DFT results

HSE06 predicts that the Ge(Zr)–O(i) center in monoclinic zirconium oxide (charge +1, spin 1/2, about C1 symmetry, nucleus: O with 3 Zr at 2.05 to 2.15 Å, 2.98 Å from the atom with the most spin) has an oxygen-17 hyperfine interaction tensor eigenvalue closest to zero of -0.93 MHz, a ¹⁷O principal hyperfine coupling constant (middle by magnitude) of -1.27 MHz, a ¹⁷O A-tensor eigenvalue of largest magnitude of -18.3 MHz and a core-polarization contribution to the ¹⁷O isotropic hyperfine coupling constant of 4.56 MHz.

HSE06 gives the N(O)–Sr(Hf) center in baddeleyite-type hafnium dioxide (charge +2, spin 1/2, on the O site with 3 Hf at a mean 2.08 Å, about C1 symmetry, nucleus: O with 1 N at 1.38 Å and 3 Hf at 2.24 to 2.37 Å, 1.38 Å from the atom with the most spin) an oxygen-17 hyperfine interaction tensor eigenvalue closest to zero of 5.58 MHz, a ¹⁷O principal hyperfine coupling constant (middle by magnitude) of 8.10 MHz, a ¹⁷O A-tensor eigenvalue of largest magnitude of -55.0 MHz and a core-polarization contribution to the ¹⁷O isotropic hyperfine coupling constant of 14.5 MHz.